Simulation summary

amorphous In-Zn-O with In:Zn = 1:3, In atom (bonded to 5 O; 3.49 Å from the defect) at an O vacancy holding one H (charge -1; as H on metal; the missing O was bonded to 1 In and 3 Zn; nearest metals Zn at 1.5 Å, Zn at 2.0 Å, Zn at 2.1 Å, In at 2.1 Å and In at 3.5 Å) by HSE06 on r2SCAN geometries (remark: such values missed their lab check, which had only other elements; a learned potential made the glass; it may ionize in a larger cell; metals trap two of the electrons, and in HSE06 such forms are almost never as stable as charge +1) → C_Q (e²qQ/h) of ¹¹⁵In -171 MHz